Within HSE06 ΔSCF on r²SCAN+rVV10 geometries, a surface O atom (bonded to H and Si, and to Hf of the adsorbate; donating an H bond to O; 0.1 Å below the adsorbate-free surface's top heavy atom) beside the adsorbed product of the step O-HfCl3* + H2O2 → O-HfCl2(OOH)* + HCl (earlier: HfCl4 binds at O-H and loses Cl as HCl) on α-cristobalite SiO2(101) with 4.9 single silanols per nm² (coverage 0.61 per nm²) (remark: its lab check passed, but had no case like this; the product may have lower forms) is found to have a core-level O 1s binding energy (from the vacuum level of the adsorbate-free surface, calibrated to one measured line) of 539.46 eV and a core-level O 1s binding-energy shift (relative to the substrate's own line) of 1.51 eV.
An O atom (bonded to N, and to Hf of the surface) of intact adsorbed N2O on hydroxylated monoclinic HfO2 (-111) facet with 2.3 terminal OH and 2.3 μ-OH groups per nm² (surface coverage 0.76 nm⁻²) was studied in PBEsol ΔSCF on r²SCAN+rVV10 geometries (remark: its lab check passed, but had no case like this; less sure, as electrons probably drifted into a level that the hole pulls down), where its core-level O 1s binding energy (from the vacuum level of the adsorbate-free surface, calibrated to one measured line) equals 540.65 eV and its core-level O 1s binding-energy shift (relative to the substrate's own line) equals 5.30 eV.